Simulation summary

RPBE//r2SCAN+rVV10 predicts that the reaction HCl(g) → Cl(surface) + 1/2 H2(g) on Cl-adsorbed InP(110) (θ = 10.9 Cl/nm², initially adsorbate-free surface) (1.47 nm² surface cell) (remark: r2SCAN+rVV10 missed its lab check on metals; a rebuilt layer, which a real surface needn't reach) has an average reaction energy from zero to this coverage of -0.39 eV.
HSE06//r2SCAN+rVV10 gives the reaction 1/2 F2(g) → F(surface) on initially bare GaN(10-10), after adsorbing 8.1 F per nm² (0.99 nm² cell) (remark: not checked against measurements; a rebuilt layer, which a real surface needn't reach) an average reaction energy from zero to this coverage of -3.44 eV and a coverage-averaged reaction energy, 6.1 nm⁻² → this coverage of -3.98 eV.
r2SCAN+rVV10 gives the reaction Cl(g) → Cl(surface) on Cl-covered Pd(100) at a coverage of 9.9 Cl atoms/nm², starting from the clean surface (1.21 nm² surface cell) (remark: this method missed its lab check; its electronic state is in doubt; r2SCAN+rVV10's magnetism here may be an artefact) an average reaction energy from zero to this coverage of -2.98 eV.
RPBE//r2SCAN+rVV10 gives the reaction N(surface) + 3 HBr(g) → 3 Br(surface) + NH3(g) on reconstructed clean β-Si3N4(0001) surface after replacement of 2.7 N atoms per nm² with 3 Br each (1.50 nm² surface cell) (remark: not checked against measurements; a rebuilt layer, which a real surface needn't reach; its edge-sharing tetrahedra may be unusually reactive) an average reaction energy from zero to this coverage of -3.55 eV and a coverage-averaged reaction energy, 2.0 nm⁻² → this coverage of 3.38 eV.
rev-vdW-DF2//r2SCAN+rVV10 predicts that the reaction 1/2 F2(g) → F(surface) on Si(111), each top Si atom capped by one F, after adsorption of 3.5 F nm⁻² (1.15 nm² surface cell) (remark: r2SCAN+rVV10 missed its lab check on metals; a rebuilt layer, which a real surface needn't reach) has an average reaction energy from zero to this coverage of -3.62 eV and a coverage-averaged reaction energy, 1.7 nm⁻² → this coverage of -4.02 eV.
RPBE//r2SCAN+rVV10 gives the reaction H2O(g) → O(surface) + H2(g) on Ge(111), with one Cl on each top Ge atom, after adsorbing 7.2 O per nm² (1.25 nm² cell) (remark: r2SCAN+rVV10 missed its lab check on metals; a rebuilt layer, which a real surface needn't reach) an average reaction energy from zero to this coverage of 0.68 eV.
RPBE//r2SCAN+rVV10 predicts that the reaction F(g) → F(surface) on initially bare Au(100), after adsorbing 0.7 F per nm² (1.34 nm² cell) (remark: r2SCAN+rVV10 missed its lab check) has an average reaction energy from zero to this coverage of -2.59 eV.